Computed values

| formula | case | theory | remark | electric quadrupole coupling constant C_Q of the O-17 nucleus [MHz] | ηQ |
|---|---|---|---|---|---|
| InGaZnO4 with an amorphous structure | O atom (bonded to 2 In and 2 Zn; 3.11 Å from the defect) at an O vacancy holding one H (charge -1; as H on metal; the missing O was bonded to 1 In and 2 Zn; nearest metals Zn at 1.9 Å, In at 2.2 Å, Zn at 2.4 Å, Ga at 3.0 Å and Zn at 3.5 Å) | r²SCAN | such values missed their lab check; a learned potential made the glass; metals trap two of the electrons, and in HSE06 such forms are almost never as stable as charge +1 | 3.44 | 0.36 |